At the HSEsol level, LaSb3S6 (P21/c, no. 14) shows a computed electronic band gap of 2.1 eV. According to an optimally tuned hybrid with spin-orbit coupling, InGa2O3N (R3m, no. 160) has a computed electronic band gap of 3.1 eV. At the DFT-HSE06 level, PbZn26Te27 (F-43m, no. 216) shows a computed electronic band gap of 1.4 eV. According to DFT-HSE06, BaCaSiO4 (Pnma, no. 62) has a computed electronic band gap of 5.5 eV.